Relaxed structures from a DFT study of a Ge vacancy near the interface of HfO2/SiO2 on Si0.5Ge0.5(001) strained to Si

They can include metastable forms and reference structures, such as a clean host or a free molecule. Learned potentials proposed many of the starting structures, and made any amorphous part.

A periodic cell (Ge39H4Hf33O130Si82, charge -1, net moment 1 μB), relaxed in r2SCAN:
288
Lattice="10.8885 0 0 0 10.8885 0 1.0953 -0.3708 38.3968" pbc="T T T"
O 8.289 8.117 0.026
Si 9.444 9.259 0.14
Si 4.018 3.848 0.164
Si 1.951 7.04 0.247
Si 4.011 9.424 0.224
Si 1.58 1.729 0.269
Si 7.194 6.959 0.341
Si 7.466 1.793 0.431
Si 9.095 3.602 0.431
Si 0.18 8.094 1.437
Si 2.81 0.079 1.491
Si 5.624 2.735 1.538
Ge 5.579 8.212 1.524
Si 8.456 0.029 1.572
Si 3.008 5.476 1.579
Ge 0.052 2.785 1.67
Si 8.285 5.399 1.671
Si 4.229 1.371 2.906
Si 9.733 6.777 2.931
Ge 1.514 9.508 2.882
Ge 6.989 9.588 2.941
Ge 1.526 4.187 2.977
Ge 4.297 6.831 3.031
Ge 9.727 1.312 3.108
Ge 6.904 4.08 3.059
Si 5.556 0.016 4.339
Si 2.89 2.733 4.301
Si 8.355 8.152 4.291
Si 8.329 2.727 4.418
Si 0.139 5.483 4.404
Si 2.895 8.214 4.352
Ge 5.612 5.473 4.499
Ge 0.23 10.831 4.451
Ge 1.59 1.403 5.802
Ge 6.945 1.351 5.759
Ge 4.16 4.08 5.796
Si 9.691 4.093 5.789
Ge 1.535 6.842 5.753
Ge 7.041 6.865 5.831
Si 4.241 9.548 5.769
Ge 9.641 9.49 5.779
Si 2.922 0.012 7.194
Si 8.319 0.005 7.161
Ge 5.58 2.727 7.187
Si 11.032 2.728 7.177
Si 8.372 5.444 7.21
Si 2.86 5.493 7.182
Si 5.581 8.196 7.182
Ge 11.042 8.165 7.209
Si 9.674 1.345 8.54
Ge 4.227 1.374 8.641
Ge 1.523 4.107 8.57
Ge 6.966 4.099 8.6
Si 4.224 6.82 8.559
Ge 6.982 9.537 8.583
Ge 1.53 9.562 8.609
Ge 9.679 6.817 8.656
Si 8.322 2.655 9.94
Ge 5.645 0.024 10.04
Si 10.971 -0.006 9.975
Si 2.909 2.81 10.002
Si 5.54 5.461 9.952
Si 2.901 8.17 9.977
Si 8.324 8.205 10.037
Ge 11.068 5.45 10.061
Ge 1.503 1.383 11.267
Ge 9.57 4.075 11.348
Ge 6.944 6.772 11.349
Si 4.3 4.103 11.427
Ge 4.251 9.516 11.407
Ge 6.988 1.403 11.501
Ge 1.574 6.858 11.469
Si 9.643 9.566 11.46
Si 2.913 0.114 12.664
Ge 10.982 2.697 12.7
Si 8.047 5.224 12.762
Si 3.009 5.5 12.834
Si 10.955 8.157 12.813
Si 5.803 2.962 12.869
Ge 5.635 8.137 12.859
Si 8.288 -0.026 12.957
Ge 1.516 4.116 14.014
Si 9.484 6.71 14.028
Ge 1.53 9.622 14.021
Si 4.316 1.413 14.074
Ge 9.552 1.513 14.282
Ge 4.397 6.735 14.422
Ge 6.963 9.448 14.469
Si 2.657 2.533 15.309
Si 10.829 5.302 15.291
Si 0.45 0.31 15.48
Si 3.24 8.761 15.504
Si 5.006 10.468 15.456
Si 8.482 3.308 15.622
O 7.197 4.358 15.627
Si 6.375 5.798 15.742
Si 8.049 7.586 15.718
O 1.574 1.433 15.874
O 9.803 4.207 16.017
H 0.662 6.066 16.339
O 3.152 3.305 16.667
H 5.255 0.029 16.861
O 8.15 2.312 16.88
O 11.138 10.377 16.896
O 2.426 8.73 16.977
O 5.543 5.671 17.163
O 8.744 7.822 17.246
Si 1.217 9.44 17.815
Si 2.699 3.42 18.21
Si 7.923 2.748 18.412
O 1.167 4.001 18.362
O 10.118 5.892 18.389
O 6.559 3.615 18.478
Si 5.445 4.779 18.493
Si 9.742 7.461 18.48
O 11.111 8.328 18.46
O 3.912 4.331 18.831
O 2.786 1.963 18.906
O 9.334 3.437 18.889
Si 10.611 4.47 18.985
O 1.92 10.319 18.997
O 7.54 1.47 19.3
O 5.95 5.691 19.736
Si 2.12 0.815 19.816
O 9.009 7.721 19.955
O 0.641 1.377 20.228
O 6.761 10.048 20.32
Si 7.625 0.525 20.584
O 10.854 4.694 20.568
O 9.224 0.251 20.774
O 2.984 0.59 21.169
Si 6.447 5.191 21.189
Si 10.473 1.054 21.379
O 7.899 4.532 21.415
Si 9.249 7.978 21.541
Hf 6.076 8.778 21.637
O 5.356 4.131 21.798
O 6.449 6.647 21.932
O 10.428 8.934 21.901
O 7.165 1.189 21.98
O 3.327 5.744 22.003
Hf 9.796 4.47 22.144
O 4.223 8.218 22.232
O 10.088 2.413 22.256
O 9.384 6.573 22.413
O 7.925 8.565 22.398
O 2.903 3.138 22.497
Si 3.953 4.349 22.534
O 1.622 7.686 22.472
O 11.139 0.279 22.645
Si 3.083 7.172 22.705
O 5.472 10.254 22.899
Hf 3.192 1.023 23.082
Hf 0.755 9.223 23.433
O 11.354 4.814 23.485
O 2.65 9.949 23.603
Hf 7.654 6.631 23.695
Hf 6.641 0.838 23.856
O 4.952 1.93 23.894
O 1.654 1.805 24.068
O 3.901 4.578 24.193
O 6.534 4.994 24.166
Hf 10.496 1.531 24.277
O 8.47 1.971 24.347
O 8.923 4.867 24.301
O 3.408 7.191 24.38
O 5.945 7.607 24.414
Hf 1.902 3.817 24.506
Hf 4.505 9.182 24.45
O 11.534 7.82 24.98
O 10.687 10.587 25.048
Hf 10.495 6.028 25.072
O 8.808 7.463 25.137
O 6.28 10.142 25.218
Hf 7.567 3.596 25.348
Hf 5.1 5.91 25.323
O 3.773 0.319 25.391
O 11.055 3.06 25.585
O 1.44 5.469 25.806
O 6.631 1.664 25.868
Hf 4.593 2.185 26.029
O 2.771 2.999 26.233
O 5.645 3.996 26.274
Hf 2.217 7.31 26.339
O 3.771 8.764 26.358
O 6.765 6.258 26.659
O 3.819 6.016 26.843
O 9.852 5.987 26.947
O 8.657 9.765 26.857
Hf 6.873 -0.25 27.082
Hf 8.355 7.58 27.123
Hf 10.579 10.412 27.107
O 1.507 0.764 27.169
O 8.053 3.747 27.242
O 1.333 9.109 27.195
Hf 3.075 10.467 27.228
O 9.976 1.443 27.358
Hf 0.992 2.704 27.484
O 4.741 0.892 27.678
O 6.543 8.812 27.882
Hf 6.564 4.905 28.226
O 2.002 6.899 28.4
O 10.023 7.937 28.356
O 7.315 1.126 28.518
O 10.443 3.9 28.531
O 2.289 3.785 28.645
Hf 8.931 2.482 28.706
O 4.952 3.673 28.799
Hf 3.434 5.461 28.824
O 8.077 6.16 28.884
Hf 10.009 5.84 29.083
O 5.277 6.384 29.177
O 2.82 9.715 29.195
O 10.673 10.326 29.193
Hf 0.884 8.502 29.305
Hf 5.644 1.875 29.529
O 0.972 1.856 29.667
O 7.348 3.455 29.73
Hf 5.807 8.324 29.711
O 5.458 10.483 29.987
O 3.773 1.502 30.217
O 11.123 6.923 30.44
Hf 2.4 2.962 30.524
O 9.328 1.871 30.6
O 2.947 5.106 30.707
O 7.424 8.195 30.685
Hf 3.655 10.359 30.846
Hf 10.945 0.478 30.908
O 9.579 4.659 31.056
O 4.446 8.465 31.211
O 0.956 9.351 31.213
O 5.889 2.5 31.563
Hf 7.971 3.233 31.722
O 1.988 0.847 31.918
O 1.093 3.677 31.972
Si 10.614 4.492 32.277
Si 7.75 8.388 32.256
O 3.537 3.369 32.392
O 7.108 4.918 32.389
O 9.209 7.822 32.517
Hf 11.202 7.859 32.471
O 9.919 0.079 32.595
O 2.429 7.204 32.581
O 7.503 9.935 32.628
Si 4.869 2.592 32.838
Hf 2.55 5.174 32.785
O 7.84 1.687 32.938
O 11.271 5.801 32.945
O 3.248 9.827 33.019
O 6.536 7.577 33.069
Si 8.445 0.231 33.24
O 4.299 1.104 33.197
Si 2.784 0.465 33.311
O 4.757 5.933 33.255
Hf 4.09 7.941 33.284
O 9.786 3.57 33.365
Si 6.407 5.924 33.406
O 5.468 3.314 34.171
O 11.217 8.717 34.255
O 1.949 0.766 34.62
O 2.474 5.188 34.741
O 7.212 5.825 34.819
O 8.29 0.053 34.861
Si 10.004 3.421 35.035
O 3.448 7.6 35.134
O 11.529 2.867 35.367
O 3.506 2.528 35.63
O 8.8 2.5 35.555
O 9.669 4.906 35.558
O 9.281 7.455 35.552
Si 5.132 2.788 35.7
Si 10.777 8.131 35.69
O 6.212 1.553 35.817
Si 1.976 1.941 35.752
Si 8.515 6.044 35.781
Si 2.468 6.44 35.765
Si 7.825 1.23 35.87
O 11.847 6.968 36.03
O 5.461 3.782 36.948
O 10.833 9.203 36.935
O 1.88 1.24 37.204
O 2.879 5.868 37.227
O 7.903 5.948 37.277
O 8.154 0.77 37.368
H 5.707 9.601 37.373
H 10.655 3.633 37.485
O 3.984 7.935 38.194
O 3.921 2.371 38.379

A periodic cell (Ge39H4Hf33O130Si82), relaxed in r2SCAN:
288
Lattice="10.8885 0 0 0 10.8885 0 1.0953 -0.3708 38.3968" pbc="T T T"
O 2.826 2.741 0.002
O 8.287 8.115 0.047
Si 9.442 9.256 0.135
Si 4.018 3.849 0.159
Si 1.95 7.038 0.238
Si 4.009 9.425 0.218
Si 1.577 1.728 0.264
Si 7.191 6.953 0.337
Si 7.467 1.792 0.422
Si 9.094 3.602 0.428
Si 0.179 8.09 1.431
Si 2.808 0.079 1.488
Si 5.626 2.735 1.535
Ge 5.575 8.21 1.517
Si 8.456 0.029 1.565
Si 3.007 5.476 1.573
Ge 0.049 2.783 1.666
Si 8.279 5.393 1.671
Si 4.23 1.371 2.897
Si 9.729 6.773 2.921
Ge 1.512 9.504 2.876
Ge 6.987 9.587 2.929
Ge 1.524 4.186 2.967
Ge 4.293 6.832 3.024
Ge 9.725 1.309 3.103
Ge 6.901 4.076 3.064
Si 5.555 0.014 4.327
Si 2.889 2.733 4.288
Si 8.351 8.149 4.277
Si 2.892 8.213 4.346
Si 8.329 2.72 4.417
Si 0.135 5.478 4.392
Ge 0.228 10.828 4.444
Ge 5.604 5.475 4.494
Ge 1.527 6.837 5.74
Ge 6.946 1.338 5.753
Ge 1.595 1.4 5.788
Ge 4.15 4.08 5.789
Si 9.694 4.089 5.782
Ge 7.038 6.867 5.822
Ge 9.639 9.48 5.765
Si 4.24 9.552 5.758
Si 2.921 0.011 7.185
Si 8.321 -0.012 7.152
Ge 5.577 2.723 7.167
Si 11.041 2.721 7.164
Si 8.371 5.443 7.194
Si 2.843 5.492 7.175
Si 5.578 8.205 7.17
Ge 11.043 8.164 7.199
Si 9.695 1.322 8.511
Si 4.202 6.839 8.531
Ge 4.227 1.379 8.627
Ge 1.515 4.102 8.576
Ge 6.963 4.095 8.575
Ge 9.675 6.814 8.641
Ge 6.98 9.532 8.588
Ge 1.53 9.562 8.601
Si 8.336 2.634 9.88
Si 5.522 5.476 9.893
Ge 5.632 0.026 10.034
Si 10.98 -0.013 9.975
Si 2.91 2.801 10
Si 2.894 8.177 9.976
Si 8.33 8.195 10.037
Ge 11.055 5.456 10.061
Ge 1.514 1.377 11.274
Ge 9.574 4.016 11.318
Ge 6.9 6.766 11.319
Si 4.288 4.157 11.39
Ge 4.254 9.516 11.411
Ge 7.039 1.387 11.462
Ge 1.568 6.855 11.466
Si 9.645 9.558 11.459
Si 2.949 0.136 12.675
Ge 10.992 2.686 12.71
Si 5.885 3.04 12.739
Si 7.962 5.125 12.659
Si 3.005 5.517 12.846
Si 10.925 8.123 12.807
Ge 5.637 8.135 12.864
Si 8.306 -0.029 12.965
Ge 1.512 4.124 14.015
Si 9.405 6.642 14.037
Ge 1.528 9.613 14.022
Si 4.383 1.485 14.1
Ge 9.564 1.509 14.297
Ge 4.399 6.749 14.436
Ge 6.969 9.446 14.467
Si 2.677 2.566 15.318
Si 10.808 5.288 15.295
Si 0.47 0.307 15.484
O 7.22 4.378 15.538
Si 3.243 8.783 15.512
Si 5.03 10.495 15.459
Si 8.484 3.294 15.644
Si 8.023 7.58 15.742
O 1.631 1.408 15.821
Si 6.358 5.795 15.768
O 9.81 4.18 16.034
H 0.624 6.108 16.311
O 3.137 3.326 16.683
H 5.294 0.034 16.865
O 8.11 2.312 16.882
O 11.16 10.393 16.902
O 2.438 8.745 16.977
O 5.521 5.618 17.163
O 8.751 7.817 17.236
Si 1.225 9.444 17.832
Si 2.678 3.417 18.233
Si 7.904 2.734 18.431
O 1.147 3.995 18.36
O 10.11 5.885 18.375
O 11.115 8.319 18.435
O 6.533 3.59 18.476
Si 5.426 4.757 18.521
Si 9.744 7.455 18.488
O 2.768 1.948 18.896
O 9.316 3.433 18.874
O 3.891 4.324 18.855
Si 10.593 4.465 18.997
O 1.924 10.31 19.012
O 7.529 1.448 19.298
O 5.954 5.681 19.735
Si 2.117 0.81 19.837
O 9.012 7.724 19.948
O 0.635 1.368 20.232
O 6.753 10.036 20.322
Si 7.618 0.509 20.595
O 10.837 4.693 20.57
O 9.221 0.247 20.766
O 2.988 0.591 21.178
Si 6.45 5.191 21.199
Si 10.464 1.049 21.387
O 7.899 4.524 21.406
Si 9.249 7.98 21.542
Hf 6.069 8.782 21.66
O 5.354 4.133 21.798
O 6.456 6.651 21.927
O 10.438 8.93 21.884
O 7.163 1.18 21.984
O 3.325 5.742 22.003
Hf 9.789 4.466 22.163
O 4.214 8.216 22.216
O 10.082 2.412 22.255
O 9.378 6.573 22.404
O 7.931 8.572 22.401
O 2.906 3.134 22.501
Si 3.952 4.349 22.54
O 1.617 7.679 22.476
O 11.123 0.274 22.652
Si 3.08 7.17 22.704
O 5.455 10.265 22.908
Hf 3.198 1.022 23.101
Hf 0.751 9.218 23.436
O 11.354 4.813 23.485
O 2.643 9.945 23.604
Hf 7.657 6.64 23.702
Hf 6.639 0.84 23.869
O 4.955 1.939 23.904
O 1.65 1.801 24.068
O 3.9 4.582 24.195
O 6.536 5.002 24.162
Hf 10.493 1.527 24.287
O 8.467 1.975 24.347
O 8.924 4.868 24.295
O 3.41 7.195 24.379
O 5.944 7.617 24.403
Hf 1.902 3.815 24.51
Hf 4.497 9.188 24.462
O 11.534 7.816 24.982
Hf 10.497 6.025 25.08
O 8.813 7.464 25.139
O 10.685 10.583 25.052
O 6.278 10.143 25.223
Hf 7.564 3.599 25.35
Hf 5.1 5.915 25.321
O 3.77 0.32 25.386
O 11.053 3.062 25.586
O 1.443 5.467 25.809
O 6.633 1.665 25.876
Hf 4.595 2.189 26.04
O 2.77 2.997 26.234
O 5.644 4 26.268
Hf 2.217 7.31 26.343
O 3.77 8.766 26.364
O 6.765 6.259 26.654
O 3.821 6.018 26.843
O 8.655 9.765 26.861
O 9.851 5.983 26.951
Hf 6.87 -0.253 27.09
Hf 8.355 7.581 27.128
Hf 10.576 10.411 27.112
O 1.504 0.765 27.17
O 8.052 3.748 27.242
O 1.332 9.108 27.197
Hf 3.071 10.468 27.233
O 9.974 1.443 27.357
Hf 0.989 2.704 27.488
O 4.74 0.887 27.678
O 6.545 8.805 27.885
Hf 6.563 4.906 28.225
O 2.001 6.897 28.402
O 10.022 7.936 28.359
O 7.314 1.124 28.522
O 10.441 3.899 28.535
O 2.289 3.782 28.648
Hf 8.928 2.481 28.707
O 4.952 3.666 28.79
Hf 3.432 5.459 28.824
O 8.075 6.161 28.884
Hf 10.006 5.839 29.087
O 5.276 6.379 29.178
O 2.816 9.715 29.196
O 10.67 10.325 29.196
Hf 0.883 8.501 29.307
Hf 5.643 1.874 29.53
O 0.97 1.854 29.668
O 7.346 3.456 29.731
Hf 5.808 8.319 29.714
O 5.456 10.476 29.984
O 3.774 1.499 30.221
O 11.121 6.923 30.444
Hf 2.399 2.958 30.526
O 9.325 1.87 30.603
O 2.95 5.103 30.708
O 7.425 8.191 30.689
Hf 3.655 10.356 30.846
Hf 10.943 0.477 30.909
O 9.576 4.658 31.059
O 4.445 8.461 31.213
O 0.956 9.35 31.215
O 5.889 2.498 31.565
Hf 7.969 3.232 31.721
O 1.987 0.847 31.921
O 1.092 3.678 31.973
Si 10.614 4.493 32.278
Si 7.748 8.388 32.26
O 3.535 3.368 32.396
O 7.109 4.916 32.393
O 9.207 7.824 32.526
Hf 11.2 7.857 32.468
O 9.918 0.078 32.599
O 2.427 7.203 32.584
O 7.499 9.936 32.63
Si 4.868 2.591 32.838
Hf 2.549 5.174 32.781
O 7.84 1.689 32.947
O 11.269 5.801 32.949
O 3.249 9.827 33.021
O 6.534 7.577 33.073
Si 8.444 0.23 33.24
O 4.298 1.106 33.207
Si 2.785 0.465 33.311
O 4.755 5.931 33.258
Hf 4.09 7.941 33.281
O 9.789 3.569 33.369
Si 6.405 5.924 33.406
O 5.466 3.314 34.173
O 11.221 8.712 34.258
O 1.95 0.765 34.623
O 2.469 5.183 34.742
O 7.209 5.824 34.822
O 8.29 0.051 34.863
Si 10.003 3.419 35.033
O 3.448 7.599 35.138
O 11.527 2.866 35.378
O 3.505 2.528 35.644
O 8.802 2.5 35.566
O 9.669 4.903 35.565
O 9.281 7.453 35.564
Si 1.976 1.941 35.75
Si 5.132 2.787 35.697
Si 10.779 8.126 35.688
O 6.211 1.554 35.825
Si 8.515 6.041 35.777
Si 2.468 6.438 35.76
Si 7.824 1.229 35.866
O 11.849 6.968 36.047
O 10.829 9.201 36.938
O 5.46 3.78 36.951
O 1.878 1.24 37.207
O 2.883 5.864 37.225
O 7.903 5.943 37.279
O 8.149 0.768 37.369
H 5.709 9.604 37.371
H 10.664 3.65 37.492
O 3.979 7.939 38.201

A periodic cell (Ge39H4Hf33O130Si82, charge +1, net moment 1 μB), relaxed in HSE06:
288
Lattice="10.8885 0 0 0 10.8885 0 1.0953 -0.3708 38.3968" pbc="T T T"
O 2.833 2.689 0.072
O 8.299 8.068 0.126
Si 4.018 3.8 0.19
Si 1.954 7.01 0.246
Si 9.447 9.213 0.167
Si 1.578 1.681 0.29
Si 4.015 9.4 0.278
Si 7.459 1.754 0.45
Si 7.194 6.912 0.371
Si 9.082 3.563 0.487
Si 2.805 0.044 1.547
Si 0.183 8.043 1.467
Si 8.448 -0.016 1.591
Si 5.621 2.686 1.58
Si 2.998 5.435 1.589
Ge 5.577 8.165 1.567
Ge 10.932 2.731 1.703
Si 8.269 5.351 1.735
Ge 1.511 9.453 2.925
Si 4.229 1.326 2.956
Ge 1.522 4.144 2.996
Si 9.738 6.733 2.971
Ge 6.991 9.544 2.973
Ge 9.716 1.257 3.139
Ge 6.889 4.017 3.119
Ge 4.282 6.779 3.059
Si 2.881 2.695 4.335
Si 8.356 8.11 4.328
Si 5.556 -0.041 4.382
Si 0.142 5.428 4.442
Si 2.894 8.162 4.402
Si 8.325 2.659 4.473
Ge 5.585 5.423 4.545
Ge 0.217 10.774 4.491
Ge 6.95 1.263 5.826
Ge 1.581 1.353 5.831
Si 9.688 4.042 5.822
Ge 1.543 6.779 5.811
Ge 9.64 9.436 5.839
Si 4.249 9.49 5.816
Ge 4.133 4.031 5.855
Ge 7.038 6.812 5.858
Si 2.922 -0.037 7.222
Ge 5.575 2.67 7.218
Si 11.017 2.675 7.216
Si 8.367 5.391 7.239
Si 5.591 8.13 7.236
Si 2.857 5.444 7.283
Ge 11.039 8.101 7.266
Si 8.318 10.807 7.266
Si 9.678 1.307 8.599
Ge 1.478 4.043 8.643
Ge 6.961 4.049 8.625
Si 4.268 6.766 8.644
Ge 1.543 9.509 8.634
Ge 4.231 1.319 8.67
Ge 9.664 6.74 8.712
Ge 6.994 9.401 8.701
Si 10.967 -0.07 9.997
Si 8.302 2.641 9.999
Si 2.897 2.752 10.043
Si 2.919 8.124 10.011
Ge 5.648 -0.042 10.079
Si 5.597 5.382 10.059
Ge 10.992 5.385 10.186
Si 8.332 8.025 10.218
Ge 1.505 1.315 11.275
Ge 4.287 9.448 11.445
Ge 7.001 1.342 11.518
Ge 9.475 4.016 11.535
Si 4.261 4.069 11.461
Ge 1.568 6.825 11.47
Si 9.658 9.509 11.487
Ge 6.995 6.517 11.675
Si 2.964 0.102 12.73
Ge 10.995 2.605 12.798
Si 2.985 5.5 12.84
Si 11.073 8.216 12.822
Si 8.324 -0.06 12.945
Si 5.684 2.809 12.867
Ge 5.67 8.11 13.018
Si 7.19 4.407 13.809
Ge 1.541 4.077 14.005
Ge 1.622 9.624 14.076
Si 4.305 1.377 14.198
Si 9.714 6.925 14.19
Ge 9.68 1.285 14.347
Ge 4.185 6.841 14.463
Ge 7.023 9.534 14.507
Si 10.9 5.276 15.3
Si 2.636 2.531 15.374
Si 8.642 3.17 15.356
Si 5.999 5.731 15.537
Si 5.062 10.466 15.546
Si 0.539 0.207 15.559
Si 3.267 8.8 15.576
Si 8.278 7.888 15.804
O 1.581 1.405 15.904
O 9.811 4.18 15.885
O 7.085 6.813 16.07
H 0.749 5.938 16.399
O 7.841 2.624 16.664
O 3.074 3.346 16.692
H 5.324 0.024 16.942
O 5.47 5.04 16.901
O 2.512 8.704 17.041
O 11.22 10.291 16.957
O 8.965 8.119 17.271
Si 1.317 9.404 17.916
Si 2.602 3.453 18.239
Si 7.845 2.74 18.296
O 1.076 4.033 18.317
O 10.056 5.948 18.293
Si 5.377 4.613 18.459
Si 9.829 7.531 18.533
O 11.268 8.271 18.572
O 6.412 3.396 18.655
O 9.247 3.483 18.681
O 2.708 1.988 18.884
O 3.818 4.353 18.852
Si 10.507 4.51 18.919
O 2.023 10.326 19.026
O 7.707 1.335 19.057
O 5.965 5.674 19.537
Si 2.112 0.841 19.844
O 9.049 7.782 19.946
O 0.6 1.327 20.189
O 6.734 10.071 20.224
Si 7.61 0.541 20.473
O 10.718 4.71 20.488
O 9.188 0.257 20.784
Si 6.42 5.249 21.057
O 2.99 0.66 21.168
O 7.86 4.587 21.334
Si 10.439 1.065 21.367
Si 9.236 8.028 21.546
Hf 6.045 8.831 21.578
O 5.306 4.232 21.687
O 7.086 1.26 21.819
O 6.423 6.706 21.783
O 10.4 8.981 21.928
O 3.279 5.811 21.965
Hf 9.735 4.494 22.131
O 10.069 2.447 22.199
O 4.204 8.271 22.181
O 9.354 6.607 22.371
O 1.606 7.76 22.445
O 7.89 8.601 22.351
O 2.895 3.202 22.466
Si 3.929 4.424 22.483
O 11.116 0.323 22.636
Si 3.062 7.239 22.673
O 5.472 10.299 22.846
Hf 3.175 1.09 23.088
O 11.312 4.844 23.438
Hf 0.751 9.28 23.436
Hf 7.61 6.672 23.628
O 2.65 10.006 23.576
Hf 6.628 0.907 23.754
O 4.938 1.98 23.848
O 1.625 1.877 24.023
O 3.889 4.65 24.138
O 6.508 5.045 24.124
O 8.891 4.896 24.233
Hf 10.482 1.589 24.256
O 8.443 2.022 24.265
O 3.393 7.257 24.343
O 5.923 7.645 24.349
Hf 4.498 9.243 24.415
Hf 1.889 3.884 24.473
O 10.691 -0.23 25.035
Hf 10.463 6.07 25.025
O 11.502 7.869 24.96
O 8.766 7.467 25.082
O 6.273 10.217 25.154
Hf 7.534 3.641 25.317
Hf 5.082 5.957 25.295
O 3.754 0.381 25.361
O 11.042 3.111 25.56
O 1.417 5.528 25.747
O 6.617 1.722 25.794
Hf 4.583 2.223 26.002
O 2.759 3.051 26.184
O 5.624 4.047 26.234
Hf 2.2 7.358 26.31
O 3.754 8.821 26.314
O 6.74 6.302 26.634
O 3.793 6.065 26.81
O 8.662 9.792 26.81
O 9.83 6.028 26.904
Hf 6.884 -0.208 27.022
Hf 8.346 7.608 27.084
Hf 10.578 10.462 27.09
O 1.506 0.811 27.161
O 8.023 3.78 27.213
O 1.328 9.155 27.176
Hf 3.068 10.507 27.215
O 9.974 1.489 27.341
Hf 0.98 2.747 27.457
O 4.737 0.937 27.643
O 6.549 8.872 27.858
Hf 6.551 4.947 28.202
O 10.018 7.957 28.328
O 1.98 6.931 28.368
O 7.298 1.169 28.463
O 10.425 3.941 28.508
O 2.283 3.814 28.622
Hf 8.913 2.522 28.683
O 4.951 3.711 28.777
Hf 3.42 5.5 28.796
O 8.07 6.197 28.85
Hf 10.001 5.885 29.048
O 5.258 6.434 29.145
O 2.82 9.745 29.177
O 10.669 10.354 29.17
Hf 0.874 8.535 29.283
Hf 5.637 1.904 29.504
O 0.96 1.896 29.672
O 7.336 3.482 29.718
Hf 5.811 8.372 29.69
O 5.446 10.519 29.96
O 3.771 1.534 30.204
O 11.104 6.959 30.422
Hf 2.399 2.998 30.504
O 9.299 1.879 30.571
O 2.935 5.134 30.681
O 7.413 8.234 30.686
Hf 3.65 10.393 30.831
Hf 10.932 0.507 30.887
O 9.582 4.65 31.085
O 4.464 8.511 31.209
O 0.942 9.376 31.193
O 5.898 2.506 31.564
Hf 7.968 3.25 31.707
O 1.987 0.862 31.914
O 1.115 3.707 31.976
Si 10.63 4.503 32.293
Si 7.754 8.423 32.251
O 3.56 3.412 32.367
O 7.121 4.923 32.425
O 9.214 7.863 32.509
Hf 11.2 7.881 32.453
O 9.926 0.108 32.587
O 2.443 7.234 32.575
O 7.509 9.967 32.635
Si 4.87 2.615 32.83
Hf 2.563 5.206 32.762
O 11.284 5.828 32.929
O 7.868 1.722 32.956
O 3.255 9.855 33.014
O 6.559 7.599 33.077
Si 8.459 0.259 33.236
O 4.282 1.141 33.203
Si 2.779 0.487 33.303
O 4.778 5.97 33.262
Hf 4.103 7.971 33.269
O 9.847 3.582 33.412
Si 6.425 5.953 33.418
O 5.449 3.314 34.189
O 11.21 8.699 34.273
O 1.953 0.782 34.624
O 2.485 5.211 34.728
O 7.219 5.85 34.844
O 8.314 0.067 34.862
Si 10.034 3.422 35.065
O 3.469 7.623 35.137
O 11.549 2.868 35.451
O 8.841 2.493 35.6
O 9.671 4.893 35.613
O 9.297 7.439 35.612
O 3.52 2.505 35.693
Si 5.141 2.769 35.706
Si 2.496 6.457 35.748
Si 10.792 8.113 35.703
O 6.239 1.556 35.826
Si 1.99 1.925 35.777
Si 8.521 6.034 35.805
Si 7.85 1.233 35.872
O 11.881 6.978 36.067
O 5.461 3.731 36.995
O 10.828 9.165 36.982
O 1.902 1.198 37.23
O 2.912 5.876 37.219
O 7.909 5.927 37.311
O 8.149 0.769 37.386
H 5.72 9.589 37.442
H 10.645 3.63 37.557
O 3.978 7.926 38.272
